{"compound": "clean C54-TiSi2(001)", "system": "reaction Mo(cht)(CO)3 → Mo(cht)(CO)2* + CO* (Mo(cht)(CO)3 = tricarbonyl(cycloheptatriene)molybdenum), 1.57 nm² cell", "method": "RPBE//r²SCAN+rVV10", "remark": "r2SCAN+rVV10 missed its lab check on barriers; a structure isn't fully relaxed; its electronic state is in doubt; other bonds change too; the slab has a lower form", "E_TS − E(separated reactants) [eV]": -0.39}
{"compound": "amorphous SiO2 with 4.1 OH per nm²", "system": "gain peak (mostly the symmetric C-H stretch of CH3 bonded to N) in the infrared difference spectrum (after less before, reacting groups only, field normal to the surface, 20 cm-1 line width) of the step O-H* + SiMe3(NMe2) → O-SiMe2(NMe2)* + CH4, 1.5 nm² cell", "method": "r²SCAN+rVV10", "remark": "not checked against measurements; one small patch, and a learned potential made the glass; noisy force constants; the product may have lower forms", "ΔI_IR gained per cell (equal-height single line) [km/mol]": 9.0}
{"compound": "a-In-Ga-O (cation ratio In:Ga = 2:1)", "system": "In atom (neighbours O at 2.06, 2.08, 2.14, 2.25 and 2.38 Å; nearest metal In at 3.19 Å; 2.09 Å from the defect) at an O vacancy (charge +1; the missing O was bonded to 4 In; nearest metals In at 2.1 Å, In at 2.1 Å, In at 2.4 Å, In at 2.4 Å and Ga at 3.8 Å)", "method": "HSE06 on r²SCAN geometries", "remark": "not checked against measurements; a learned potential made the glass; it may ionize in a larger cell; this method's Ga and In couplings were 30 to 70% too small in two measured radicals; the isotropic part lacks core polarization", "¹¹⁵In isotropic hyperfine coupling constant [MHz]": 1034, "¹¹⁵In A-tensor principal value (smallest by absolute value) [MHz]": 986, "second-strongest principal hyperfine coupling to the indium-115 nucleus [MHz]": 990, "¹¹⁵In hyperfine coupling tensor principal component (largest in magnitude) [MHz]": 1127}
{"compound": "reaction Rh(cod)Cp(g) + 69/4 O2(g) → Rh(s) + 13 CO2(g) + 17/2 H2O(g)", "system": "cod: 1,5-cyclooctadiene", "method": "RPBE//rev-vdW-DF2", "remark": "this method missed its lab check, putting depositions too far uphill", "ZPE-uncorrected reaction energy (electronic energies only) [eV]": -71.04, "Gibbs free energy change at 200 °C for gaseous reactants and products each at 1 bar [eV]": -72.72, "Gibbs free energy change at 300 °C for gaseous reactants and products each at 1 bar [eV]": -73.15, "Gibbs free energy change at 400 °C for gaseous reactants and products each at 1 bar [eV]": -73.60}
{"compound": "amorphous HfO2 with 6.7 OH per nm²", "system": "reaction O-H* + HfCp2Me2 → O-Hf(C5H5)2Me* + CH4 (HfCp2Me2 = bis(cyclopentadienyl)dimethylhafnium) at a full inhibitor layer of bis(dimethylamino)dimethylsilane (bound by SiMe2(NMe2)2 + H* → SiC4H12N* + C2H7N; 1.7 per nm²), 1.19 nm² cell, gas at 10 Pa", "method": "transition-state theory on HSE06-D3(BJ)//r²SCAN+rVV10", "remark": "not checked against measurements; one patch of a glass that a learned potential made; with estimated vibrations", "Arrhenius activation energy of the reaction from the adsorbed state at 250 °C [eV]": 2.03, "log10 of the surface reaction rate constant relative to the adsorbed state, k in s⁻¹, T = 250 °C": -8.3, "log10(k_−1/s⁻¹) for the reverse step at 250 °C": -7.7, "log10 of the fraction of impinging molecules that react at 250 °C": -20.0}
{"compound": "TiN(111) covered by a complete O layer continuing the N sublattice, with H on one third of the O atoms", "system": "reaction O-H* + SiMe3(NMe2) → O-SiMe3* + HNMe2 (SiMe3(NMe2) = (dimethylamino)trimethylsilane), 0.93 nm² cell", "method": "RPBE//r²SCAN+rVV10", "remark": "not checked against measurements", "E(adsorbed products) − E(separated reactants) [eV]": 0.03, "ΔE_r for non-interacting reactants going to non-interacting products [eV]": 0.00, "energy of desorption of the volatile product [eV]": -0.03}
{"compound": "Br⁻ production by DEA to gas-phase AlHBr2 with AlHBr as the neutral fragment", "method": "CCSD(T)//ωB97X-D3(BJ)", "remark": "not checked against measurements", "thermodynamic energy threshold E_thr at 0 K [eV]": 1.05}
{"compound": "organosilicate glass (SiCOH) with two methyl groups to three Si (modelled as Si27C18O45H54)", "system": "reaction Si-CH3 + H2 → Si-H + CH4 of one molecule with one Si-CH3 bond, at one 1.84 Å bond picked for a low product, with the attacked Si bonded to 3 O and 1 C, and the leaving C to 3 H and 1 Si at angles of 107°, 112° and 113° to the bond", "method": "r²SCAN+rVV10", "remark": "this method missed its lab check on reaction energies; the glass is a bond-switching model", "reaction free energy (25 °C, 1 bar of each gas, by-product in the gas phase) [eV]": -0.11, "reaction free energy (400 °C, 1 bar of each gas, by-product in the gas phase) [eV]": -0.20, "reaction free energy (900 °C, 1 bar of each gas, by-product in the gas phase) [eV]": -0.25}
{"compound": "amorphous Sn-Zn oxide (Sn:Zn = 1:2)", "method": "DD-PBE0", "remark": "a learned potential made the glass; not checked against measurements; larger cells give narrower gaps", "calculated E_g (incl. band tails) [eV]": 3.26}
{"compound": "substrate-free ultrathin film of anatase-type TiO2 (parent space group I41/amd, (101) orientation, 4 cation layers)", "system": "at +2% biaxial strain, bare", "method": "one-shot HSE06 on r²SCAN+rVV10 orbitals and geometries", "remark": "not checked against measurements; these methods wrongly put other TiO2 phases below rutile", "energy relative to the bulk rutile (P42/mnm) phase without strain [meV per cation]": 134.1, "energy of the equally strained crystal that it was cut from relative to the bulk rutile (P42/mnm) phase without strain [meV per cation]": -63.1}
{"compound": "amorphous In-Ga-Zn oxide (In:Ga:Zn = 4:1:1)", "system": "Ga atom (bonded to 6 O at 1.90 to 2.11 Å), defect-free, quenched sample 3", "method": "r²SCAN with semicore states", "remark": "such values missed their lab check; a learned potential made the glass", "C_Q (e²qQ/h) of ⁷¹Ga [MHz]": -8.3}
{"compound": "beta-gallia", "space_group": "C2/m, no. 12", "system": "vacancy–Li defect pair (v_O–Li_Ga), in its lowest form at each charge", "method": "hybrid DFT (HSE06)", "remark": "not checked against measurements", "(+/0) charge transition level above the VBM [eV]": 0.98, "shift per unit pressure of the (+1/0) defect level measured from the valence band edge, E_T − E_V [meV/GPa]": -11, "shift per unit pressure of the (+1/0) trap depth measured from the conduction band edge, E_C − E_T [meV/GPa]": 57}